Simulation summary

Calculations on beta-Mg2P2O7 (C2/m) (-0.8% biaxial strain in the (001) plane) with PBE+D3(BJ) yield a CBM effective mass of 0.46 m₀.
Calculations on a sheet of HfZrSeS3O2 (+2% biaxial strain in its plane) with DFT-PBE yield a CBM effective mass of 0.71 m₀.
Calculations on InGaAl2S5O (P1) (-3% biaxial strain in the (001) plane) with DFT-r2SCAN (remark: doubtful) yield a CBM effective mass of 0.59 m₀.
With DFT-r2SCAN, we obtain for Ba2ScNbO6 (Pmm2) (-1.2% biaxial strain in the (010) plane) (remark: doubtful) a CBM effective mass of 0.85 m₀.